Simulation summary

Experimentally, AgAsS2 (phase not stated) has a smallest direct gap of 2.14 eV (293 K, photoconductivity spectral maximum). Within evGW0 from r2SCAN, AgAsS2 (R-3) is found to have a least direct gap by evGW0 of 2.52 eV.
Experiment gives GaAs (F-43m) a band gap of 1.4 eV (cubic, 298 K). gallium arsenide was studied in evGW0 from r2SCAN, where its least direct gap by evGW0 equals 1.52 eV.
monoclinic C<sub>2</sub>HN<sub>7</sub>O<sub>6</sub> (P2<sub>1</sub>/c, no. 14) was studied in evGW0 from r2SCAN, where its least direct gap by evGW0 equals 7.35 eV.
Within evGW0 from r2SCAN, orthorhombic BaZn<sub>2</sub>O<sub>3</sub> (barium zinc oxide) (Immm, no. 71) is found to have a least direct gap by evGW0 of 4.38 eV.
Within evGW0 from r2SCAN, rhombohedral CdGa<sub>4</sub>As<sub>4</sub>S (R3m, no. 160) is found to have a least direct gap by evGW0 of 1.51 eV.
monoclinic lithium zinc germanate (Pc, no. 7) was studied in evGW0 from r2SCAN, where its least direct gap by evGW0 equals 6.58 eV.
Within evGW0 from r2SCAN, cubic NaBaIrH<sub>6</sub> (sodium barium iridium hydride) (F-43m, no. 216) is found to have a least direct gap by evGW0 of 5.53 eV.
Cd4BeTe5 (I-4) was studied in evGW0 from r2SCAN, where its least direct gap by evGW0 equals 2.27 eV.
Within evGW0 from r2SCAN, orthorhombic Hf<sub>2</sub>ZrN<sub>4</sub> (hafnium zirconium nitride) (Cmcm, no. 63) is found to have a least direct gap by evGW0 of 0.98 eV.
Ag2TiO3 (C2/c) was studied in evGW0 from r2SCAN, where its least direct gap by evGW0 equals 2.90 eV.
trigonal barium magnesium tantalate (P-3m1, no. 164) was studied in evGW0 from r2SCAN, where its least direct gap by evGW0 equals 5.93 eV.
tetragonal InAsS<sub>4</sub> (I-4, no. 82) was studied in evGW0 from r2SCAN, where its least direct gap by evGW0 equals 3.89 eV.